NbVMo6 (P4/mmm), W substituting for Mo (site 2 of 3), 1 in 24; DFT-PBEsol; substitution energy -0.06 eV
Mg<sub>3</sub>Au<sub>2</sub>Ag<sub>2</sub>(0001) surface (R-3m), 13.4 Å thick film; DFT (LDA) (remark: doubtful); density of states within about 0.2 eV of the Fermi level 0.280 states/eV per atom